| Compound | Symmetry | System | Method | Remark | Result |
|---|---|---|---|---|---|
| half-monolayer (2×1) phase of O in triply coordinated sites on Mo(110) | - | surface Mo atom (bonded to O, H and 10 Mo; 1.2 Å below the adsorbate-free surface's top heavy atom; one of 2 alike) beside reacted SiH3(NMe2) (split into C2H8NSi (on Mo and O) and H (on Mo)), surface coverage 0.89 nm⁻² | r2SCAN on r2SCAN+rVV10 geometries | other products may be lower | net Bader charge of the molybdenum atom in the ground state 0.46 e; final-state Bader charge of Mo, including the core-hole charge 0.01 e |
| (0001)-oriented α-Al2O3 with its surface hydroxylated to 15.3 bridging OH per nm² | - | surface O atom (bonded to 2 Al, and to Al of the adsorbate; level with the adsorbate-free surface's top heavy atom) beside the adsorbed product of the step O-H* + AlMe2Cl → O-AlMeCl* + CH4, surface coverage 0.73 nm⁻² | r2SCAN ΔSCF on r2SCAN+rVV10 geometries | its lab check passed, but had no case like this; the product may have lower forms | BE(O 1s) relative to E_vac of the surface prior to adsorption (single-line experimental calibration) 534.01 eV; O 1s binding energy shift relative to the substrate peak -0.23 eV; O 1s XPS shift due to initial-state effects, measured from the substrate's own peak -0.61 eV; relaxation contribution to the O 1s chemical shift with respect to the substrate peak 0.38 eV |
| reaction InFI(g) + e⁻ → InF⁻(g) + I(g) | - | - | ωB97M-V//ωB97X-D3(BJ) | not checked against measurements | thermochemical onset at 0 K 0.47 eV |
| gaseous SnMe3(NCO) | - | name: (isocyanato)trimethyltin | PBE0-D3(BJ)//ωB97X-D3(BJ) | not checked against measurements | vertical ionization energy 9.47 eV; IE_ad 9.01 eV; adiabatic electron affinity 0.15 eV; vertical detachment energy of the anion 1.99 eV |
| ScSi (scandium monosilicide) | Cmcm | chlorine displaced off-center from the silicon lattice site | r2SCAN + defect scattering theory | not checked against measurements | direction-averaged residual resistivity per atomic percent in the dilute limit 35.6 μΩ cm per at.%; specific residual resistivity along the a axis (dilute limit) 49.3 μΩ cm per at.%; specific residual resistivity along the b axis (dilute limit) 47.0 μΩ cm per at.%; residual resistivity increase per at.% of defects along [001], dilute limit 10.6 μΩ cm per at.% |
| (111) SrTiO3/SrZrO3 perovskite SL | - | cation planes per layer: 3/1, cell: stress-free, space group: P-1, axes: pseudocubic a ≤ b ≤ c, T: 0 K, single domain, constant strain | PBEsol | the same calculation in r2SCAN+rVV10 missed its lab check; omits the quantum motion that keeps real SrTiO3 non-polar | minimum principal static relative permittivity 169; intermediate principal static dielectric constant 417; maximum principal static relative permittivity 1610 |
| wz-AlN:Zn,Hf with 16.7% Zn and 16.7% Hf as percentages of all cation sites | - | (0001)-oriented film at +3% biaxial strain, single Al32Zn8Hf8N48 special quasirandom structure, monodomain | PBEsol | the same calculation in r2SCAN+rVV10 missed its lab check | effective thin-film piezoelectric coefficient d33,f (substrate-clamped, along the surface normal) 18.17 pm/V |
| amorphous SiO2 surface with an OH density of 4.1 nm⁻² | - | reaction O-H* + MoO2Cl2 → O-MoO2Cl* + HCl at a full inhibitor layer of butyl(dimethylamino)dimethylsilane (bound by SiMe2(nBu)(NMe2) + H* → SiC6H15* + C2H7N; 2.1 per nm²), less one molecule per cell,, 1.45 nm² periodic slab model | rev-vdW-DF2//r2SCAN+rVV10 | not checked against measurements; one patch of a glass that a learned potential made; the slab has a lower form | saddle-point energy relative to the isolated reactants 0.19 eV; surface reaction barrier starting from the adsorbed state 0.72 eV; energy of the adsorbed products relative to the separated reactants -0.31 eV; ΔE_rxn (separated reactants → separated products) 0.03 eV |
| InGaZnO4 | P2/m | Ag on Ga's site, with its cations ordered, net spin 0 μB at charge 0 and 1 μB at charge -1 | r2SCAN + one-dimensional multiphonon theory with HSE06 coupling | such values missed their lab check badly, and real capture can be far faster | direct MPE electron capture cross section at 300 K (initial charge 0) 2.1e-15 cm² |
| fluorinated bixbyite In2O3(111), with 10.1 F per nm² | - | band of the In-F stretch of F bonded to In (one mode per cell), slab model with a cell area of 1.8 nm² | rev-vdW-DF2 | not checked against measurements; one of several forms of this termination | IR intensity per cell with the field normal to the surface 23 km/mol |
| hydroxylated anatase TiO2(001), with 4.7 terminal OH per nm² | - | etch step HCl(g) → Cl (on 1 Ti) + H (on 1 O) (HCl splitting its H-Cl bond, starting over Ti and O), in-plane supercell area: 1.28 nm2 | rev-vdW-DF2//r2SCAN+rVV10 | not checked against measurements | E_ads before reaction (negative = bound) -0.23 eV; ΔE_rxn (separated reactants → product) -0.30 eV |
| Ti at the coincidence interface of Ru(0001) with Ti(0001) | - | preferred site, one solute per 1.01 nm², interface cell of 16:13 surface cells, relative rotation 13.9°, strain applied to Ti 2.2% and 2.2% | r2SCAN | an idealized interface, with no sites tried inside the Ti | minimum Ti-Ru distance from the solute 2.62 Å; Hirshfeld magnetic moment of the Ti solute 0.00 Bohr magnetons; V_Voronoi of the Ti solute 13.9 Å³ |
| 2H-MoSe2 | P63/mmc | Re on Mo's site | DD-RSH-CAM | a charge may not be stable | lower end of the stable charge-state range -1 e |
| zinc-blende SiGe | - | P_Ge–v_Si center, an ordered alloy, charge -1, spin 1, about C3v symmetry, nucleus: Si with 4 Ge at 2.40 to 2.41 Å, 6.23 Å from the atom with the most spin, mean of 6 alike | PBEsol on HSE06 geometries | the ground state is unsure; the isotropic part lacks core polarization | ²⁹Si a_iso -5.42 MHz; anisotropic ²⁹Si hyperfine constant b (A∥ = a + 2b) -1.08 MHz |
| o-Hf0.25Zr0.75O2 (Pca2₁, polar) with 6.25% of O sites vacant and uncompensated | - | zero external stress, random alloy modelled by one Zr24Hf8O60 SQS | HSE06 | not checked against measurements | a-axis length 5.253 Å; lattice parameter b 5.053 Å; c-axis lattice parameter 5.053 Å |
| bare W(110) versus amorphous SiO2 with 4.1 OH per nm² | - | initial uptake of WCl5 after the inhibitor acetylacetone (enol) (100 Pa; a full layer wherever it stays), precursor at 10 Pa | transition-state theory on optB88-vdW//r2SCAN+rVV10 (no better than guessing on published processes) | r2SCAN+rVV10 missed its lab check on sticking probabilities; first steps on ideal surfaces, not a film's selectivity; one patch of a glass that a learned potential made; the limits are for a further step that takes 1 s or no time; the slab has a lower form; this approach missed its lab check on selectivity; uptake on W(110) is rough | minimum log10 ratio of the uptake rate on W(110) to that on SiO2 at 250 °C -11.7; minimum log10 ratio of the uptake rate on W(110) to that on SiO2 at 400 °C -12.4; minimum log10 ratio of the uptake rate on W(110) to that on SiO2 at 550 °C -12.7; upper limit of the log10 uptake-rate ratio W(110)/SiO2 at 250 °C -9.2; upper limit of the log10 uptake-rate ratio W(110)/SiO2 at 400 °C -7.5; upper limit of the log10 uptake-rate ratio W(110)/SiO2 at 550 °C -6.2 |